Q: What does HSE06 ΔSCF on r²SCAN+rVV10 geometries give for a C atom (in C9H27N3Sn; bonded to 3 H and N; one of 6 alike) of reacted Sn(iPr)(NMe2)3 (turned into C9H27N3Sn (with H2 from the slab, on O)) on α-cristobalite SiO2(101) with 4.9 single silanols per nm² (coverage 0.61 per nm²) (remark: its lab check passed, but had no case like this; other products may be lower)?
A: The core-level C 1s binding energy (from the vacuum level of the adsorbate-free surface, calibrated to one measured line) is 291.84 eV.